Computed values

r2SCAN+rVV10 gives vacancy-compensated Li-doped Pca2₁ Hf0.5Zr0.5O2, Li on 6.25% of cation sites and vacancies on 4.69% of O sites (cell and ions relaxed to zero stress, single Hf15Zr15Li2O61 SQS cell) (remark: not checked against measurements; the polar phase is strongly distorted) an ε_∞ (mean) of 4.71. PBEsol gives Pca2_1 HfO2:(La,Si) with 12.5% La and 6.25% Si on the cation sublattice and 3.12% charge-compensating V_O on the O sublattice (cell and ions relaxed to zero stress, single Hf26La4Si2O62 SQS cell) (remark: not checked against measurements) an ε_∞ (mean) of 4.95. r2SCAN predicts that monoclinic (P21/c) ZrO2 with Pr on 18.8% of the cation sites and compensating vacancies on 4.69% of the O sites (stress-free, one quasi-random Zr26Pr6O61 cell) (remark: not checked against measurements) has an ε_∞ (mean) of 4.67. r2SCAN+rVV10 gives tetragonal (P42/nmc) Hf0.5Zr0.5O2 with Sr on 3.12% of the cation sites and W on 3.12% of the cation sites (stress-free, one quasi-random Hf15Zr15SrWO64 cell) (remark: not checked against measurements) an ε_∞ (mean) of 4.93. LDA gives t-phase HfO2 (P42/nmc) doped with 3.12% La (cation-site basis) and 1.56% H (anion-site basis) (cell and ions relaxed to zero stress, single Hf31LaO63H SQS cell) (remark: not checked against measurements; the cell is held, and may deform if free) an ε_∞ (mean) of 5.23. HSE06 predicts that Pca2₁ HfO2 with Y on 9.38% and V on 9.38% of the cation sites (cell and ions relaxed to zero stress, single Hf26Y3V3O64 SQS cell) (remark: not checked against measurements; the polar phase is strongly distorted) has an ε_∞ (mean) of 4.48. r2SCAN+rVV10 predicts that tetragonal (P42/nmc) ZrO2 with N on 3.12% of the anion sites and Cl on 3.12% of the anion sites (stress-free, Zr32O60N2Cl2 cell) (remark: not checked against measurements; the tetragonal cell is distorted, and is tetragonal only on average) has an ε_∞ (mean) of 5.18. r2SCAN+rVV10 gives tetragonal (P42/nmc) Hf0.5Zr0.5O2 with Sc on 9.38% of the cation sites and P on 9.38% of the cation sites (stress-free, one quasi-random Hf13Zr13Sc3P3O64 cell) (remark: not checked against measurements; the tetragonal cell is distorted, and is tetragonal only on average; the cell is held, and may deform if free) an ε_∞ (mean) of 4.66. r2SCAN+rVV10 predicts that polar Pca2₁ HfO2 with cation-site Al and anion-site H fractions of 6.25% and 3.12% respectively (cell and ions relaxed to zero stress, single Hf30Al2O62H2 SQS cell) (remark: not checked against measurements) has an ε_∞ (mean) of 4.69. LDA predicts that polar Pca2₁ ZrO2 with cation-site Y and anion-site H fractions of 6.25% and 3.12% respectively (cell and ions relaxed to zero stress, single Zr30Y2O62H2 SQS cell) (remark: not checked against measurements) has an ε_∞ (mean) of 5.45. LDA gives monoclinic (P21/c) ZrO2 with Ho on 6.25% of the cation sites and compensating vacancies on 1.56% of the O sites (stress-free, one quasi-random Zr30Ho2O63 cell) (remark: not checked against measurements) an ε_∞ (mean) of 5.19. r2SCAN predicts that Pca2₁ Hf0.5Zr0.5O2 with Ga on 3.12% and P on 3.12% of the cation sites (cell and ions relaxed to zero stress, single Hf15Zr15GaPO64 SQS cell) (remark: not checked against measurements) has an ε_∞ (mean) of 4.77. PBEsol gives ZrO2 in the polar orthorhombic (Pca2₁) phase with anion-site C (3.12%) and compensating vacancies on 3.12% of the O sites (Zr32C2O60 supercell, cell shape and volume relaxed to zero stress) (remark: not checked against measurements) an ε_∞ (mean) of 5.83. r2SCAN predicts that t-phase ZrO2 (P42/nmc) doped with 6.25% Al (cation-site basis) and 3.12% Cl (anion-site basis) (cell and ions relaxed to zero stress, single Zr30Al2O62Cl2 SQS cell) (remark: not checked against measurements) has an ε_∞ (mean) of 4.96. PBEsol predicts that t-HfO2:La (P42/nmc) with 6.25% La on the cation sublattice and 1.56% charge-compensating V_O on the O sublattice (film constrained in plane to the (001) net of the polar phase, biaxially strained by 0%, own lowest-energy orientation, alloy modeled by one Hf30La2O63 SQS) (remark: not checked against measurements; the tetragonal cell is distorted, and is tetragonal only on average) has an ε_∞ (mean) of 5.11. HSE06 predicts that Pca2₁ HfO2 with Ca on 3.12% and Mo on 3.12% of the cation sites (cell and ions relaxed to zero stress, single Hf30CaMoO64 SQS cell) (remark: not checked against measurements) has an ε_∞ (mean) of 4.47. r2SCAN predicts that tetragonal HfO2:Al,W (P42/nmc, 6.25% Al and 3.12% W relative to all cations) (cell and ions relaxed to zero stress, single Hf29Al2WO64 SQS cell) (remark: not checked against measurements; the tetragonal cell is distorted, and is tetragonal only on average) has an ε_∞ (mean) of 4.63. r2SCAN gives monoclinic HfO2 (P21/c) with compensating vacancies on 1.56% of the O sites and 6.25 cat.% Y successively filling adjacent cation planes perpendicular to the b axis of the polar phase (Hf30Y2O63 supercell, cell shape and volume relaxed to zero stress) (remark: not checked against measurements) an ε_∞ (mean) of 4.49. HSE06 gives lanthanum-doped Hf0.25Zr0.75O2, monoclinic P21/c polymorph, 12.5% cation-site substitution, 3.12% of O sites vacant as compensation (cell and ions relaxed to zero stress, single Zr21Hf7La4O62 SQS cell) (remark: not checked against measurements) an ε_∞ (mean) of 4.36. PBEsol predicts that polar orthorhombic (Pca21) Hf0.5Zr0.5O2 with Ho on 12.5% of the cation sites and compensating vacancies on 3.12% of the O sites (stress-free, one quasi-random Hf14Zr14Ho4O62 cell) (remark: not checked against measurements) has an ε_∞ (mean) of 5.15.